Relaxed structures from a DFT study of randomly placed Hf atoms on Ta sites in Ta (Im-3m); 3.0 per 100 lattice sites

They can include metastable forms, forms that only their symmetry keeps from distorting, and reference structures, such as a clean host or a free molecule. Many lattices were held, and may come from another functional. Learned potentials proposed many of the starting structures, and made any amorphous part.

A periodic cell (6 Hf and 194 Ta atoms), relaxed in PBEsol with the lattice free:
200
Lattice="-3.2789 -6.5617 -13.1075 3.2656 -13.1233 6.5569 -14.7485 -1.6528 4.9198" pbc="T T T"
Ta -4.929 -8.203 -11.458
Ta -6.561 -9.851 -9.827
Ta -3.286 -9.846 -9.824
Ta -6.553 -6.567 -9.829
Ta -3.286 -6.566 -9.825
Ta -1.649 -14.767 -8.187
Ta -8.192 -11.493 -8.174
Ta -4.92 -11.486 -8.193
Ta -1.646 -11.486 -8.183
Ta -11.45 -8.173 -8.173
Ta -8.188 -8.205 -8.188
Ta -4.916 -8.202 -8.19
Ta -1.645 -8.205 -8.186
Ta -4.919 -4.923 -8.187
Ta -14.793 -8.183 -8.149
Ta -9.863 -13.171 -6.569
Ta -6.531 -13.162 -6.576
Ta -9.863 -9.818 -6.576
Ta -6.525 -9.817 -6.574
Ta -3.28 -6.562 -6.552
Ta -6.562 -16.409 -6.548
Ta -3.279 -16.407 -6.546
Ta -13.115 -13.143 -6.533
Ta -3.282 -13.126 -6.547
Ta -16.402 -9.851 -6.529
Ta -13.114 -9.849 -6.548
Ta -3.282 -9.848 -6.547
Ta -13.116 -6.558 -6.543
Ta -9.823 -6.564 -6.541
Ta -6.554 -6.565 -6.549
Ta -8.203 -18.06 -4.91
Ta -4.912 -18.041 -4.91
Ta -1.65 -18.046 -4.909
Ta -14.761 -14.78 -4.904
Ta -11.486 -14.785 -4.904
Ta -8.202 -14.764 -4.912
Ta -4.915 -14.776 -4.91
Ta -1.647 -14.766 -4.91
Ta -14.757 -11.494 -4.902
Ta -11.471 -11.492 -4.907
Hf -8.199 -11.489 -4.911
Ta -4.929 -11.489 -4.913
Ta -1.644 -11.485 -4.912
Ta -14.758 -8.212 -4.904
Ta -11.484 -8.206 -4.91
Ta -8.191 -8.218 -4.916
Ta -4.913 -8.199 -4.916
Ta -1.65 -8.209 -4.923
Ta -8.189 -4.926 -4.913
Ta -4.913 -4.922 -4.918
Ta -1.646 -4.92 -4.919
Ta -13.132 -16.416 -3.273
Ta -9.839 -16.413 -3.268
Ta -6.559 -16.411 -3.281
Ta -3.28 -16.406 -3.276
Ta -0.013 -16.403 -3.272
Ta -13.126 -13.131 -3.271
Ta -3.28 -13.125 -3.274
Ta -0.011 -13.118 -3.276
Ta -13.118 -9.856 -3.272
Ta -9.87 -9.822 -3.251
Ta -3.283 -9.849 -3.277
Ta -0.009 -9.843 -3.279
Ta -16.401 -6.579 -3.265
Ta -13.115 -6.574 -3.274
Ta -9.823 -6.576 -3.277
Ta -6.552 -6.562 -3.282
Ta -3.281 -6.559 -3.278
Ta -6.547 -3.287 -3.277
Ta -3.271 -3.282 -3.278
Ta -9.878 -19.675 -3.245
Ta -6.524 -19.657 -3.25
Ta -9.872 -13.16 -3.245
Ta -6.525 -13.159 -3.248
Ta -6.525 -9.819 -3.246
Ta -11.52 -18.082 -1.657
Ta -8.173 -18.077 -1.657
Ta -11.517 -14.752 -1.656
Ta -8.176 -14.755 -1.664
Ta -14.763 -18.058 -1.628
Ta -4.918 -18.042 -1.629
Ta -14.763 -14.778 -1.63
Ta -4.914 -14.779 -1.633
Ta -1.645 -14.771 -1.637
Ta -14.76 -11.498 -1.637
Ta -11.484 -11.494 -1.635
Ta -8.204 -11.49 -1.648
Ta -4.915 -11.488 -1.621
Ta -1.642 -11.485 -1.641
Ta -14.751 -8.214 -1.636
Ta -11.483 -8.212 -1.634
Ta -8.202 -8.201 -1.644
Ta -4.912 -8.196 -1.637
Ta -1.641 -8.203 -1.644
Ta -14.752 -4.93 -1.637
Ta -11.481 -4.933 -1.646
Ta -8.19 -4.929 -1.643
Ta -4.907 -4.927 -1.648
Ta -1.631 -4.922 -1.638
Ta -1.639 -1.634 -1.642
Ta -13.138 -19.696 0.019
Ta -13.115 -16.414 0.008
Hf -9.844 -16.413 0.013
Ta -6.572 -16.412 0.012
Ta -3.288 -16.41 0.009
Ta -0.012 -16.405 0.005
Ta -6.589 -13.154 -0.024
Ta -3.251 -13.156 -0.022
Ta -13.123 -13.128 0.004
Ta -9.841 -13.136 0.005
Ta -0.007 -13.12 0.003
Ta -13.118 -9.861 0.001
Ta -9.832 -9.856 -0.006
Ta -6.589 -9.815 -0.03
Ta -3.251 -9.816 -0.03
Ta -0.003 -9.845 -0.001
Ta -13.123 -6.581 0.003
Ta -9.83 -6.574 -0.009
Ta -6.547 -6.572 -0.003
Ta -3.281 -6.564 0.005
Ta -0.036 -6.592 0.032
Ta -9.857 -3.312 -0.027
Ta -6.513 -3.323 -0.031
Ta -3.274 -3.285 0.002
Ta -0.038 -3.248 0.033
Ta -0.008 -0.003 0.004
Ta -4.92 -14.761 1.643
Ta -1.641 -14.772 1.641
Ta 1.62 -14.756 1.634
Ta -11.481 -11.487 1.64
Ta -8.193 -11.486 1.64
Hf -4.918 -11.484 1.639
Ta -1.651 -11.486 1.637
Ta 1.631 -11.481 1.642
Ta -14.784 -8.246 1.612
Ta -11.447 -8.242 1.61
Ta -8.205 -8.205 1.64
Ta -4.92 -8.217 1.641
Ta -1.643 -8.204 1.645
Ta -8.167 -4.953 1.608
Ta -14.781 -4.9 1.608
Ta -11.483 -4.936 1.556
Ta -4.914 -4.93 1.643
Ta -1.646 -4.924 1.648
Hf -8.163 -1.622 1.613
Ta -4.924 -1.643 1.641
Ta -11.517 -18.084 1.683
Ta -8.18 -18.078 1.684
Ta -11.514 -14.738 1.675
Ta -8.177 -14.746 1.678
Ta -13.129 -16.414 3.288
Ta -9.851 -16.408 3.27
Ta -6.557 -16.411 3.282
Ta -6.586 -13.151 3.312
Ta -3.253 -13.159 3.31
Ta -13.123 -13.126 3.285
Ta -9.844 -13.123 3.278
Ta -0.006 -13.126 3.279
Ta -9.836 -9.853 3.278
Ta -13.116 -9.843 3.279
Ta -6.588 -9.815 3.302
Ta -3.253 -9.815 3.308
Ta -0.006 -9.845 3.281
Hf -13.121 -6.575 3.279
Ta -9.85 -6.56 3.279
Ta -6.554 -6.573 3.279
Ta -3.281 -6.565 3.28
Ta -0.003 -6.561 3.28
Ta -13.108 -3.299 3.282
Hf -9.871 -3.319 3.305
Ta -6.534 -3.325 3.312
Ta -11.489 -14.767 4.915
Ta -8.217 -14.773 4.916
Ta -4.922 -14.772 4.933
Ta -1.634 -14.773 4.917
Ta -11.485 -11.488 4.92
Ta -8.213 -11.478 4.919
Ta -4.924 -11.483 4.903
Ta -1.63 -11.479 4.916
Ta 1.63 -11.482 4.919
Ta -8.212 -8.209 4.922
Ta -4.922 -8.208 4.918
Ta -1.63 -8.205 4.92
Ta -11.45 -8.242 4.95
Ta -8.174 -4.966 4.952
Ta -11.491 -4.941 5.011
Ta -9.857 -16.404 6.547
Ta -6.596 -13.089 6.524
Ta -3.245 -13.083 6.517
Ta -9.856 -13.122 6.554
Ta -0.004 -13.126 6.558
Ta -13.12 -9.859 6.564
Ta -9.844 -9.86 6.57
Ta -6.56 -9.853 6.558
Ta -13.124 -6.582 6.563
Ta -11.487 -14.774 8.197
Ta -8.232 -14.741 8.162
Ta -11.489 -11.496 8.201
Ta -8.212 -11.488 8.198
Ta -9.86 -13.136 9.833

A periodic cell (6 Hf and 194 Ta atoms), relaxed in PBEsol with the lattice free:
200
Lattice="-0.015 -6.5476 -13.1066 -13.0988 -6.5544 3.2649 -6.5747 13.1346 -6.5803" pbc="T T T"
Ta -6.589 6.586 -19.681
Ta -8.255 4.911 -18.08
Ta -13.141 0.042 -16.407
Ta -9.859 0.039 -16.394
Ta -6.605 0.062 -16.418
Ta -13.137 3.309 -16.414
Ta -9.867 3.307 -16.402
Ta -6.581 3.313 -16.398
Hf -6.583 6.582 -16.41
Ta -18.022 -1.633 -14.804
Ta -14.772 -1.604 -14.767
Ta -11.489 -1.608 -14.763
Ta -8.211 -1.617 -14.765
Hf -4.934 -1.626 -14.758
Ta -18.014 1.709 -14.813
Ta -14.773 1.674 -14.775
Ta -11.501 1.675 -14.768
Ta -8.225 1.673 -14.764
Ta -4.937 1.654 -14.762
Ta -11.497 4.947 -14.774
Ta -8.252 4.917 -14.735
Ta -16.4 -3.256 -13.136
Ta -13.129 -3.256 -13.133
Ta -9.848 -3.263 -13.123
Ta -6.602 -3.301 -13.098
Ta -3.267 -3.294 -13.091
Ta -16.414 0.03 -13.134
Ta -13.135 0.038 -13.135
Ta -9.854 0.029 -13.136
Ta -3.262 0.044 -13.092
Ta -6.598 0.056 -13.098
Ta -16.405 3.315 -13.137
Ta -13.138 3.311 -13.135
Ta -9.862 3.302 -13.128
Ta -6.573 3.3 -13.123
Ta -9.86 6.586 -13.132
Ta -6.579 6.581 -13.141
Ta -14.765 -8.185 -11.489
Ta -11.48 -8.183 -11.484
Ta -8.204 -8.186 -11.476
Ta -4.926 -8.191 -11.469
Ta -14.753 -4.894 -11.493
Ta -11.512 -4.933 -11.522
Ta -8.181 -4.944 -11.511
Ta -4.93 -4.916 -11.471
Ta -1.679 -4.886 -11.496
Ta -18.005 -1.641 -11.47
Ta -14.763 -1.613 -11.496
Ta -11.526 -1.597 -11.531
Ta -8.186 -1.6 -11.524
Ta -4.924 -1.634 -11.495
Ta -18.015 1.7 -11.473
Ta -14.77 1.669 -11.502
Ta -11.495 1.667 -11.499
Ta -8.216 1.666 -11.471
Ta -4.923 1.662 -11.483
Ta -8.213 4.946 -11.495
Ta -4.933 4.939 -11.498
Ta -14.774 4.95 -11.502
Ta -11.497 4.951 -11.503
Ta -8.215 8.222 -11.499
Ta -13.122 -6.55 -9.855
Ta -16.39 -3.266 -9.858
Ta -13.115 -3.266 -9.858
Ta -16.393 0.027 -9.856
Ta -13.138 0.025 -9.86
Ta -9.88 -0.029 -9.888
Ta -6.522 -0.025 -9.886
Ta -16.394 3.314 -9.859
Ta -13.136 3.307 -9.863
Ta -9.881 3.336 -9.876
Ta -6.531 3.329 -9.879
Ta -13.138 6.594 -9.867
Ta -9.85 6.589 -9.858
Ta -6.568 6.587 -9.852
Ta -6.578 9.856 -9.854
Ta -13.116 -9.819 -9.85
Ta -9.835 -9.82 -9.847
Ta -6.562 -6.551 -9.837
Ta -3.28 -6.553 -9.832
Ta -9.844 -6.537 -9.845
Hf -9.845 -3.265 -9.845
Ta -6.575 -3.269 -9.843
Ta -3.29 -3.268 -9.836
Ta -3.291 0.014 -9.839
Ta -3.293 3.291 -9.836
Ta -11.502 1.631 -8.252
Ta -11.516 4.982 -8.253
Ta -14.748 -8.185 -8.206
Ta -11.477 -8.184 -8.204
Ta -8.199 -8.184 -8.201
Ta -14.749 -4.902 -8.211
Ta -11.512 -4.942 -8.177
Ta -8.172 -4.939 -8.174
Ta -4.923 -4.914 -8.202
Ta -1.679 -4.882 -8.162
Ta -14.759 -1.627 -8.22
Ta -11.513 -1.606 -8.186
Ta -8.177 -1.588 -8.177
Ta -4.919 -1.639 -8.203
Ta -1.647 -1.633 -8.198
Hf -8.184 1.626 -8.24
Ta -18.042 1.666 -8.228
Ta -14.762 1.665 -8.211
Ta -4.937 1.651 -8.205
Ta -4.932 4.933 -8.212
Ta -18.046 4.954 -8.229
Ta -14.767 4.952 -8.227
Ta -8.18 4.96 -8.249
Ta -11.487 8.225 -8.219
Ta -8.212 8.218 -8.219
Ta -13.108 -9.831 -6.567
Ta -6.555 -6.552 -6.553
Ta -13.122 -6.549 -6.563
Ta -9.835 -6.549 -6.562
Ta -13.129 -3.273 -6.569
Ta -9.837 -3.273 -6.577
Ta -6.557 -3.274 -6.564
Ta -3.289 -3.269 -6.556
Ta -16.42 -0.009 -6.609
Ta -13.101 -0.013 -6.603
Ta -3.285 0.007 -6.567
Ta -16.429 3.335 -6.616
Ta -13.078 3.335 -6.609
Ta -3.289 3.284 -6.567
Ta -16.4 6.587 -6.588
Ta -13.133 6.593 -6.583
Ta -9.844 6.572 -6.578
Ta -6.565 6.579 -6.577
Ta -6.57 9.849 -6.585
Ta -9.851 9.852 -6.587
Ta -0.007 -3.269 -6.549
Ta -9.875 -0.007 -6.532
Ta -6.524 -0.024 -6.534
Hf -9.876 3.326 -6.545
Ta -6.547 3.325 -6.538
Ta -18.023 1.664 -4.952
Ta -18.038 4.948 -4.952
Ta -11.471 -8.186 -4.927
Ta -14.753 -4.911 -4.934
Ta -11.474 -4.911 -4.93
Ta -8.199 -4.907 -4.923
Ta -4.917 -4.91 -4.92
Ta -14.758 -1.624 -4.938
Ta -11.478 -1.644 -4.928
Ta -8.201 -1.643 -4.925
Ta -4.912 -1.645 -4.921
Ta -1.642 -1.636 -4.915
Ta -11.529 1.626 -4.897
Ta -8.176 1.616 -4.912
Ta -4.919 1.64 -4.93
Ta -1.644 1.635 -4.923
Hf -14.755 1.662 -4.942
Ta -14.76 4.939 -4.947
Ta -4.927 4.93 -4.91
Ta -11.516 4.987 -4.897
Ta -8.18 4.976 -4.897
Ta -14.764 8.229 -4.949
Ta -11.484 8.222 -4.943
Ta -8.213 8.224 -4.941
Ta -4.934 8.218 -4.933
Ta -13.113 -6.545 -3.289
Ta -9.832 -6.548 -3.287
Ta -13.116 -3.274 -3.297
Ta -9.832 -3.277 -3.287
Ta -6.555 -3.272 -3.283
Ta -3.275 -3.275 -3.282
Ta -16.423 -0.015 -3.275
Ta -13.093 -0.026 -3.263
Ta -9.836 0.001 -3.288
Ta -6.557 -0.003 -3.28
Ta -3.282 0.002 -3.282
Ta -3.25 3.248 -3.315
Ta -16.42 3.328 -3.283
Ta -13.092 3.328 -3.263
Ta -9.842 3.295 -3.305
Ta -6.59 3.255 -3.32
Ta -16.393 6.583 -3.316
Ta -11.47 -4.912 -1.652
Ta -14.745 -1.636 -1.661
Ta -11.464 -1.644 -1.654
Ta -8.198 -1.641 -1.652
Ta -11.469 1.65 -1.653
Ta -8.207 1.641 -1.652
Ta -14.747 1.66 -1.676
Ta -8.195 -4.909 -1.65
Ta -4.918 -1.642 -1.645
Ta -1.637 -1.641 -1.64
Ta -4.916 1.648 -1.649
Ta -1.634 1.633 -1.646
Ta -16.352 0.042 -0.056
Ta -13.103 -6.553 -0.012
Ta -13.106 -3.275 -0.015
Ta -9.832 -3.278 -0.013
Ta -6.555 -3.274 -0.006
Ta -13.114 -0.001 -0.024
Ta -9.833 -0.004 -0.023
Ta -6.548 -0.007 -0.022
Ta -3.281 -0.002 -0.01
Ta -11.466 -4.912 1.626

A periodic cell (6 Hf and 194 Ta atoms), relaxed in PBEsol with the lattice free:
200
Lattice="-0.0016 -6.5649 13.1111 0.0016 -13.1213 -6.5512 16.3863 -0.0007 -0.0023" pbc="T T T"
Ta 0.002 -13.119 -6.549
Ta 1.63 -11.475 -4.91
Ta 4.903 -11.479 -4.919
Ta 8.206 -11.463 -4.916
Ta 11.483 -11.465 -4.916
Ta 14.751 -11.478 -4.91
Ta 9.867 -13.092 -3.307
Ta 13.119 -13.117 -3.272
Ta 16.384 -13.124 -3.271
Ta 6.55 -13.033 -3.274
Ta 3.268 -9.836 -3.275
Ta 6.556 -9.846 -3.276
Ta 9.837 -9.84 -3.277
Ta 13.118 -9.842 -3.276
Ta 16.381 -9.845 -3.277
Ta 6.504 -6.607 -3.25
Ta 13.119 -6.567 -3.281
Ta 3.242 -13.092 -3.236
Ta 9.869 -6.589 -3.246
Ta 1.631 -14.76 -1.626
Ta 4.921 -14.76 -1.638
Ta 14.751 -14.764 -1.635
Hf 8.167 -14.735 -1.609
Ta 11.494 -14.731 -1.607
Ta 1.629 -11.476 -1.626
Ta 4.904 -11.471 -1.628
Ta 8.202 -11.483 -1.628
Ta 11.479 -11.477 -1.636
Ta 14.751 -11.483 -1.637
Ta 1.603 -8.234 -1.605
Ta 4.932 -8.239 -1.599
Ta 8.198 -8.21 -1.636
Ta 11.482 -8.213 -1.635
Ta 14.752 -8.202 -1.64
Ta 8.171 -4.961 -1.621
Ta 11.513 -4.953 -1.605
Ta 1.599 -4.895 -1.615
Ta 4.937 -4.893 -1.61
Ta 14.751 -4.919 -1.642
Ta 0 -16.4 0.005
Ta 13.119 -16.401 0.004
Ta 0 -13.129 0.005
Ta 3.271 -13.128 0.008
Ta 6.512 -13.086 0.048
Ta 9.866 -13.089 0.043
Ta 13.12 -13.119 0.008
Ta 9.834 -9.85 0.007
Ta 16.38 -9.852 0.01
Ta 3.272 -9.843 0.011
Ta 6.561 -9.85 0.017
Ta 13.113 -9.846 0.001
Ta 3.268 -6.561 -0.001
Ta 6.547 -6.58 0.007
Ta 9.837 -6.581 0.001
Ta 13.129 -6.577 0.002
Ta 16.381 -6.564 0.006
Ta 3.238 -3.305 -0.024
Ta 6.582 -3.305 -0.023
Ta 9.84 -3.279 0
Ta 13.127 -3.278 0
Ta 16.381 -3.272 0.005
Ta 1.633 -14.765 1.648
Ta 8.195 -14.77 1.629
Ta 11.48 -14.769 1.642
Ta 14.75 -14.766 1.642
Ta 1.635 -11.486 1.65
Ta 14.754 -11.487 1.641
Ta 1.633 -8.204 1.645
Ta 4.908 -8.207 1.644
Ta 8.201 -8.209 1.647
Ta 11.475 -8.209 1.645
Ta 14.75 -8.205 1.642
Ta 8.171 -4.969 1.604
Ta 11.518 -4.965 1.599
Ta 1.628 -4.925 1.645
Ta 4.899 -4.922 1.638
Ta 14.754 -4.921 1.642
Ta 1.645 -1.636 1.644
Hf 4.909 -1.638 1.645
Ta 8.152 -1.606 1.616
Ta 11.512 -1.605 1.604
Ta 14.753 -1.641 1.64
Ta 4.906 -14.766 1.651
Ta 4.901 -11.479 1.656
Ta 8.195 -11.477 1.65
Ta 11.481 -11.477 1.652
Hf 9.857 -3.306 3.246
Ta 0.004 -16.406 3.28
Ta 3.271 -16.403 3.276
Ta 6.551 -16.406 3.27
Ta 9.832 -16.404 3.275
Ta 13.117 -16.399 3.277
Ta 3.27 -13.127 3.277
Ta 6.557 -13.127 3.275
Ta 9.835 -13.125 3.278
Ta 13.112 -13.125 3.279
Ta 16.383 -13.126 3.278
Ta 13.118 -9.851 3.278
Ta 0.001 -9.844 3.283
Ta 3.268 -9.846 3.281
Ta 6.552 -9.841 3.283
Ta 9.834 -9.847 3.282
Ta 3.268 -6.565 3.283
Ta 6.55 -6.57 3.275
Ta 9.837 -6.559 3.271
Ta 13.12 -6.572 3.279
Ta 16.384 -6.565 3.276
Ta 6.564 -3.359 3.274
Ta 0 -3.277 3.283
Ta 3.238 -3.308 3.314
Ta 13.107 -3.278 3.276
Ta 1.63 -18.042 4.91
Ta 4.909 -18.044 4.911
Ta 8.204 -18.035 4.904
Ta 11.474 -18.041 4.911
Ta 14.752 -18.04 4.917
Ta 1.633 -14.763 4.918
Ta 4.903 -14.771 4.908
Ta 8.196 -14.772 4.905
Ta 11.481 -14.774 4.905
Ta 14.751 -14.762 4.915
Ta 1.636 -11.486 4.918
Ta 4.905 -11.487 4.912
Ta 8.195 -11.484 4.924
Ta 11.478 -11.482 4.913
Ta 14.75 -11.486 4.914
Ta 1.634 -8.205 4.915
Ta 4.899 -8.204 4.907
Ta 8.195 -8.207 4.912
Ta 11.482 -8.202 4.907
Ta 14.756 -8.208 4.916
Ta 8.17 -4.951 4.947
Ta 11.509 -4.955 4.941
Ta 1.627 -4.927 4.92
Ta 4.905 -4.933 4.919
Ta 14.749 -4.922 4.914
Ta 3.239 -19.658 6.529
Ta 6.574 -19.639 6.531
Ta 6.563 -16.405 6.545
Ta 6.52 -13.169 6.506
Ta 9.867 -13.162 6.514
Ta 13.118 -13.129 6.549
Ta 6.524 -9.81 6.516
Ta 9.867 -9.813 6.534
Ta 16.379 -9.841 6.549
Ta 9.836 -19.668 6.561
Ta 13.13 -19.67 6.559
Ta 3.271 -16.411 6.555
Ta 9.836 -16.397 6.551
Ta 13.112 -16.401 6.558
Ta 16.377 -16.41 6.55
Ta 3.271 -13.128 6.562
Ta 16.38 -13.124 6.552
Ta 3.27 -9.843 6.555
Ta 13.118 -9.848 6.551
Ta 0.003 -6.561 6.555
Ta 3.269 -6.566 6.558
Ta 6.539 -6.566 6.557
Ta 9.833 -6.565 6.551
Ta 13.127 -6.563 6.553
Ta 3.27 -3.282 6.556
Ta 6.513 -3.316 6.588
Ta 9.866 -3.315 6.574
Ta 1.602 -14.797 8.163
Ta 4.933 -14.802 8.163
Ta 8.197 -14.758 8.193
Ta 11.479 -14.77 8.197
Ta 14.749 -14.766 8.196
Ta 1.602 -11.455 8.164
Ta 4.955 -11.459 8.163
Hf 8.165 -11.517 8.172
Ta 11.496 -11.519 8.166
Ta 14.749 -11.485 8.196
Ta 1.633 -8.205 8.197
Ta 4.906 -8.203 8.193
Ta 8.167 -8.181 8.165
Ta 11.51 -8.17 8.165
Ta 14.749 -8.201 8.194
Ta 1.632 -4.926 8.193
Ta 4.9 -4.93 8.2
Ta 8.196 -4.926 8.195
Ta 11.48 -4.925 8.197
Ta 14.754 -4.919 8.192
Ta 0.006 -13.123 9.833
Hf 3.271 -13.129 9.829
Ta 3.271 -9.852 9.831
Ta 13.104 -9.843 9.831
Ta 16.38 -9.839 9.827
Ta 3.27 -6.562 9.829
Ta 6.551 -6.561 9.834
Ta 9.836 -6.574 9.834
Ta 13.119 -6.554 9.828
Ta 16.383 -6.563 9.83
Ta 6.534 -9.808 9.866
Hf 9.863 -9.817 9.859
Ta 1.627 -8.205 11.464
Ta 4.9 -8.2 11.48
Ta 8.171 -8.166 11.502
Ta 11.517 -8.16 11.51
Ta 14.751 -8.203 11.466
